DFT results

Formula & Space group & Case & Method & Remark & Result \\
\hline
hydroxylated monoclinic HfO$_2$($\bar{1}$11) with terminal and bridging OH densities of 2.3 and 2.3 nm⁻² respectively & - & band of the rock of CH2 bonded to C and Zn (one mode per cell) at the reacting site after the step O-H* + ZnEt2 → O-ZnEt* + C2H6, cell area 1.3 nm² & r2SCAN+rVV10 & such values missed their lab check in r2SCAN+rVV10; the product may have lower forms & harmonic wavenumber 639 cm-1; harmonic wavenumber with D in place of H 493 cm-1 \\
wurtzite zinc oxide & P6$_3$mc & H$_{i}$–S$_{O}$, charge +1, Cs symmetry, local vibrational mode: the 2nd highest of 4 found about its light atoms, a bend or wag of H across its bond to O & PBEsol at r2SCAN's lattice & further local modes may be missing & harmonic wavenumber 863 cm-1 \\
Ir(111), with a quarter layer of O in fcc hollows (2×2) & - & Co atom (bonded to 5 C and Co) of intact adsorbed dicobalt hexacarbonyl tert-butylacetylene, coverage 0.98 per nm² & r2SCAN ΔSCF on r2SCAN+rVV10 geometries & not checked against measurements; at best metastable, as a reacted form is lower; less sure for a transition metal in a compound & core-level Co 2p3/2 binding-energy shift (relative to Co bonded to 5 C and Co in gaseous CCTBA, after adding the adsorbate-free surface's work function) -1.14 eV; initial-state part of the Co 2p3/2 shift (relative to Co bonded to 5 C and Co in gaseous CCTBA, after adding the adsorbate-free surface's work function) 0.98 eV; final-state (screening) part of the Co 2p3/2 shift (relative to Co bonded to 5 C and Co in gaseous CCTBA, after adding the adsorbate-free surface's work function) -2.12 eV \\
electron-induced heterolysis TeCl(SH) → TeCl⁺ + SH⁻ in the gas phase & - & - & B2GP-PLYP-D3(BJ)//ωB97X-D3(BJ) & not checked against measurements & thermochemical threshold energy at 0 K 8.81 eV \\
amorphous In-Ga-Zn oxide (In:Ga:Zn = 5:1:6) & - & In atom (bonded to 5 O; 2.04 Å from the defect) at an O vacancy holding one H (charge -1; as H on metal; the missing O was bonded to 1 In and 3 Zn; nearest metals Zn at 1.6 Å, Zn at 1.8 Å, In at 2.0 Å, Zn at 2.2 Å and Zn at 3.1 Å) & HSE06 on r2SCAN geometries & such values missed their lab check, which had only other elements; a learned potential made the glass; it may ionize in a larger cell; metals trap two of the electrons, and in HSE06 such forms are almost never as stable as charge +1 & quadrupole coupling C_Q of ¹¹⁵In 265 MHz \\
V_O+2F near the interface of a-SiO$_2$ on a-InGaZnO$_4$ (model 2) & - & at a depth of 3.2 Å in amorphous InGaZnO$_4$ from interface 1 & DFT-r2SCAN & one site in one model; includes a wider rearrangement of the stack; not checked against measurements & binding energy (positive if bound) relative to 2 separate atoms of interstitial F 7.0 Å into the amorphous InGaZnO4 (Fermi level at the CBM of amorphous InGaZnO4) 3.13 eV \\
YAG garnet & - & Sb$_{Y}$, μ$_i$ = μ$_i$(pure element) for every species & DFT-HSE06 & a hybrid suits this metal reservoir poorly; not checked against measurements & formation energy with Fermi level in mid gap 7.82 eV; most stable charge with Fermi level in mid gap 0.00 e; formation energy with Fermi level at valence band top (charge +2) 3.19 eV; formation energy with Fermi level at valence band top (charge 0) 7.82 eV \\
vapor-phase ligand metathesis of WOF$_4$ with BH$_3$ giving WH(O)F$_3$ and BH$_2$F & - & - & r2SCAN-D4//ωB97X-D3(BJ) & not checked against measurements & transition-state enthalpy at 298 K (relative to the separated reactants, singlet path, step 2 of 2) -23.9 kJ/mol \\
quartz (silica) & P3$_2$21 & Cu$_{Si}$, charge -2, spin 1/2, about C2 symmetry, nucleus: O with 2 Si at 1.61 to 1.65 Å, 4.4 Å from the atom with the most spin, mean of 2 alike & PBEsol on HSE06 geometries & - & isotropic ¹⁷O hyperfine coupling a -0.63 MHz; axial ¹⁷O hyperfine coupling b (A∥ = a + 2b) -0.86 MHz; quadrupole coupling eQVzz/h of ¹⁷O -4.62 MHz; net spin on the atom (in its Voronoi cell) 0.004 electrons \\
one Ag atom on free-standing monolayer 1H-WS2 with one W vacancy & - & - & r2SCAN+rVV10 & this method missed its lab check & binding energy (at its deepest site, against the free atom, positive if bound) 3.42 eV; energy relative to the free atom (at the transition state for passing through) -3.40 eV; energy relative to bulk Ag (at its deepest site) -0.26 eV; energy relative to bulk Ag (at the transition state for passing through) -0.24 eV; energy relative to an adatom on the pristine sheet (at its deepest site) -2.72 eV; energy relative to an adatom on the pristine sheet (at the transition state for passing through) -2.70 eV \\
bare W(110) & - & reaction [C2H3O2]* + Hf(OtBu)4 → OtBu* + [C2H3O2]Hf(OtBu)3* (Hf(OtBu)4 = tetrakis(tert-butoxo)hafnium) at a full inhibitor layer of acetic acid (bound by AcOH → C2H3O2* + ½ H2; 7.4 per nm²), less one molecule per cell,, 1.48 nm² cell, gas at 10 Pa & transition-state theory on r2SCAN+rVV10 & not checked against measurements; from a constrained structure, not a true saddle; the final products' energy is unknown; with estimated vibrations & log10 of the net rate per site in s⁻¹, ignoring competing reactions (150 °C) -76.7; log10 of the net rate per site in s⁻¹, ignoring competing reactions (250 °C) -63.5; log10 of the net rate per site in s⁻¹, ignoring competing reactions (350 °C) -54.4 \\
fragmentation of gaseous WClBr$_4$⁺ to WClBr$_3$⁺ and a neutral Br atom & - & - & ωB97M-V//ωB97X-D3(BJ) & not checked against measurements; far from the other functionals & dissociation energy at 0 K 1.31 eV \\
amorphous Al2O3 with 7.2 OH per nm² & - & reaction O-H* + MoO2Cl2 → O-MoO2Cl* + HCl at a full inhibitor layer of phenol (bound by phenol + OH* → C6H5O* + H2O; 3.6 per nm²), 1.11 nm² cell & optB88-vdW//r2SCAN+rVV10 & not checked against measurements; one patch of a glass that a learned potential made; the slab has a lower form & reaction energy (from the separated reactants to the adsorbed products) 0.15 eV \\
gaseous Ti(NH2)(NMe2)2 & - & name: amidobis(dimethylamido)titanium & PBE0-D3(BJ)//ωB97X-D3(BJ) & not checked against measurements & vertical ionization energy 5.94 eV; adiabatic ionization energy 5.81 eV \\
ordered Hf$_{0.5}$Zr$_{0.5}$O$_2$ & Pc & V$_{O}$–C$_{O}$, polar orthorhombic phase, Hf and Zr in alternate (001) planes, charge -1, spin 1/2, on the O site with 1 Hf and 2 Zr at a mean 2.11 Å and the O site with 2 Hf and 2 Zr at a mean 2.19 Å, about C1 symmetry, nucleus: Zr with 6 O at 2.11 to 2.23 Å, with the most spin & DFT-HSE06 & this charge is never the stable one; the isotropic part lacks core polarization & axial ⁹¹Zr hyperfine coupling b (A∥ = a + 2b) -17.6 MHz \\
Ruddlesden-Popper Ba3Ti2O7 & - & (001) film at +2% biaxial strain, space group Fmm2, the ideal Ruddlesden-Popper cell's axes a ≤ b, single domain at 0 K and fixed strain & DFT (LDA) & the same calculation in r2SCAN+rVV10 missed its lab check; the cell is polar, so this may be a frozen ferroelectric's response & mean static permittivity 36.9; static permittivity normal to the film 23.2; static permittivity along a 43.8; static permittivity along b 43.8; static permittivity along c 23.2 \\
Al(iPr-amd)(CH3)2 adsorbed on Cu(111) & - & iPr-amd: N,N'-diisopropylacetamidinate & rev-vdW-DF2 & - & longest Al-C bond length within the adsorbate 2.37 Å; longest C-C bond length within the adsorbate 1.53 Å; Al-N bond length within the adsorbate 1.94 Å; longest C-N bond length within the adsorbate 1.45 Å \\
rutile SnO2 & P42/mnm & Ni on Sn's site, neutral, averaged over directions & r2SCAN + T-matrix and Boltzmann transport & this method missed its lab check & lattice thermal conductivity at 300 K (1e17 defects/cm³) 47.1 W/(m K); lattice thermal conductivity at 300 K (1e18 defects/cm³) 47.0 W/(m K); lattice thermal conductivity at 300 K (1e19 defects/cm³) 46.0 W/(m K); lattice thermal conductivity at 300 K (1e20 defects/cm³) 38.9 W/(m K); lattice thermal conductivity at 300 K (1e21 defects/cm³) 21.9 W/(m K) \\
clean Ru(0001) & - & reaction HfCl4 → HfCl3* + Cl* at a full inhibitor layer of pivalic acid (bound by tBuCOOH → C5H9O2* + ½ H2; 3.8 per nm²), less one molecule per cell,, supercell area 1.57 nm², p$_{gas}$ = 10 Pa & transition-state theory on rev-vdW-DF2//r2SCAN+rVV10 & not checked against measurements; from a constrained structure, not a true saddle; the inhibitors move aside, over an unknown barrier; the rate leaves out the wait in a deeper state, so may be far too fast; the top may be a constrained point on the way into the layer; with estimated vibrations & log10 of the rate constant of the reaction from the adsorbed state in s⁻¹ (250 °C) 5.6 \\
nitrogen substituted on the oxygen site at the 180° domain wall on (100) in ferroelectric Pca2_1 ZrO$_2$ & - & with the tetragonal pattern reversed and the polar layers in register, charge -1, defect at (0.25, 0.25, 0.25) of the non-polar parent's cell, 4-fold O site, one defect per 51 Å² of wall, wall moving with oxygen crossing the cation plane & HSE06 on r2SCAN+rVV10 geometries & not checked against measurements & barrier for the same area of wall without the defect 0.079 eV \\
acetic acid adsorbed on β-Si3N4(0001) with 6.0 F and 6.0 NH per nm² & - & coverage 0.67 per nm², intact & r2SCAN+rVV10 & - & deformation energy of the surface 0.08 eV; deformation energy of the adsorbate 0.03 eV; interaction energy of the deformed adsorbate and surface -0.78 eV; nonlocal dispersion term of the adsorption energy -0.22 eV \\
the gas-phase dissociation FeF(CO)2⁺ → Fe(CO)2 + F⁺ & - & - & ωB97M-V//ωB97X-D3(BJ) & not checked against measurements; the double hybrid and the other functionals disagree & dissociation energy at 0 K 15.06 eV \\
reaction HMe-amd* → Me-amd* + H* on Rh(111) & - & HMe-amd: N,N'-dimethylacetamidine, Me-amd: N,N'-dimethylacetamidinate & r2SCAN+rVV10//rev-vdW-DF2 & the same calculation in rev-vdW-DF2 missed its lab check; the slab's lower magnetic state isn't used & activation barrier from the adsorbed reactant 0.78 eV; energy of the transition state relative to the gas-phase reactant -1.62 eV \\
the reaction TiBr2* + H* → TiBr* + HBr* on Al-terminated γ-TiAl(110) & - & - & rev-vdW-DF2 & - & Ti-Br distance in the transition state (breaking bond) 4.23 Å; Br-H distance in the transition state (forming bond) 1.62 Å; magnitude of the transition state's imaginary frequency (rigid slab) 126 cm-1; net Bader charge on the adsorbate in the transition state -0.28 e; zero-point correction to the forward barrier -0.09 eV \\
vacancy-compensated Hf-doped rocksalt GaN (Hf on 12.5% and vacancies on 4.17% of all cation sites) & - & zero stress, one Ga$_{40}$Hf$_6$N$_{48}$ special quasirandom structure (SQS) & DFT (LDA) & the same calculation in r2SCAN+rVV10 missed its lab check & energy relative to the wurtzite phase 556.1 meV per formula unit \\
germanium dangling bond with two Si back-bonds and one Ge back-bond near the SiO$_2$/Si$_{0.5}$Ge$_{0.5}$(001) interface, Si$_{0.5}$Ge$_{0.5}$ relaxed & - & 0.9 Å into the Si0.5Ge0.5 from interface 1, total charge 0, reaction: Ge• + HF → Ge-F + H & HISS & one path at one site in one model; the released atom ends up bonded, not free; the products have a lower arrangement; not checked against measurements & reverse barrier 1.05 eV; reaction energy (final less initial state) 0.48 eV \\
CoSi(100) slab with one B atom substituted at the Si site 0.6 Å below its Co/Si-terminated surface & - & - & rev-vdW-DF2 & this method missed its lab check on pure metals; the clean slab may be magnetic & substitution energy (B taken from gaseous BH3 minus 3/2 H2, Si returned to solid Si) 0.58 eV \\
H-covered Si(001)-2×1, strained by −3.0% in its plane & - & reaction Si3H8(g) + H* → SiH3* + Si2H6(g) (exchange with a surface group; the molecule's Si atom gives one of its own H atoms to the leaving group, and takes the surface's) at a surface Si atom, 2.22 nm² cell & transition-state theory on ωB97M-V//r2SCAN+rVV10 with a CCSD(T) cluster correction & not checked against measurements; a higher saddle may lie on the way; a lower path may exist & log10 of the rate of crossing the barrier in s⁻¹ (from the gas at 1 Torr, per free site, 400 °C) -10.5; log10 of the rate of crossing the barrier in s⁻¹ (from the gas at 1 Torr, per free site, 600 °C) -7.7; log10 of the rate of crossing the barrier in s⁻¹ (from the gas at 1 Torr, per free site, 800 °C) -5.9; log10 of the rate of crossing the barrier in s⁻¹ (from the gas at 1 Torr, per free site, 1000 °C) -4.6; log10 of the rate constant of crossing the barrier in s⁻¹ (from the adsorbed state, 400 °C) -2.3; log10 of the rate constant of crossing the barrier in s⁻¹ (from the adsorbed state, 600 °C) 1.3 \\
hydroxylated anatase TiO$_2$(001) with 4.7 singly coordinated OH per nm², after adsorbing 1.6 HCl per nm² & - & 1.28 nm² surface cell & rev-vdW-DF2//r2SCAN+rVV10 & - & shift of the vacuum level from the unmodified surface (against the potential deep in the slab) -0.14 eV \\
gas-phase reaction Bi(OEt)3 → BiH(OEt)2 + MeCHO & - & - & PBE0-D3(BJ) & not checked against measurements & activation enthalpy at 298 K (one step) 144.7 kJ/mol; activation entropy at 298 K and 1 bar (one step) -12 J/(mol K) \\
Si–C bond cleavage by aqueous OH⁻ in the low-k organosilicate cluster model Si(OH)$_3$-CH$_3$ & - & microsolvated by 3 extra waters, 1 mol/L etchant, associative route & ωB97M-V/SMD//B3LYP-D4 & this method missed its lab check & electronic energy of the reactant complex relative to the separated reactants -78.1 kJ/mol; electronic energy of the first transition state relative to the separated reactants (Si-O forms) -24.8 kJ/mol; electronic energy of the intermediate relative to the separated reactants (adduct) -47.8 kJ/mol; electronic energy of the second transition state relative to the separated reactants (Si-C breaks and H transfer) 54.4 kJ/mol; electronic energy of the product complex relative to the separated reactants -160.0 kJ/mol \\
In-Zn-O in the amorphous phase (In:Zn at. ratio 1:3) & - & O atom (neighbours Zn at 2.02 Å (which has 4 O), Zn at 2.04 Å (4 O), In at 2.13 Å (5 O), In at 2.57 Å (6 O), In at 2.62 Å (5 O); 1.77 Å from the defect) at an O vacancy (charge +2; the missing O was bonded to 3 In and 1 Zn; nearest metals In at 2.0 Å, In at 2.2 Å, In at 2.6 Å, Zn at 2.8 Å and Zn at 2.9 Å), broadened by 1 eV, energy scale aligned to the experimental peak of ZnO & r2SCAN with a full core hole & not checked against measurements; a learned potential made the glass; includes a lasting rearrangement of the glass & peak cross-section of the O K-edge absorption (1st of 3 peaks) 1.08 Mb; peak cross-section of the O K-edge absorption (2nd of 3 peaks) 0.76 Mb; peak cross-section of the O K-edge absorption (3rd of 3 peaks) 0.43 Mb \\